DFT results

compound  method  stretched B-Cl bond length in the TS geometry (bond breaking) [Å]  TS imaginary mode frequency with a frozen slab (absolute value) [1/cm]  transition-state net Bader charge of the adsorbate [e]  ΔE_ZPE‡ for the forward reaction [eV]
the reaction BH2Cl* → BH2* + Cl* on Ru(0001)  rev-vdW-DF2  2.41  144  -0.48  -0.03